Calculated properties

* MgCp2 adsorbed on fluorinated wurtzite ZnO(10-10), with 11.9 F per nm², coverage 0.75 per nm², intact: r2SCAN+rVV10 (remark: not checked against measurements; partly dissociated, with a bond stretched by over 18%; the gap nearly closes, so it's sensitive to the cell and method; the surface is metastable, as it has a lower form; a bond of the surface opens) adsorption energy (negative if bound) -1.70 eV
* benzotriazole adsorbed on Ir(111), with a quarter layer of O in fcc hollows (2×2), undissociated, 0.98 molecules/nm²: vdW-DF2 (remark: not checked against measurements) adsorption energy (negative if bound) -1.23 eV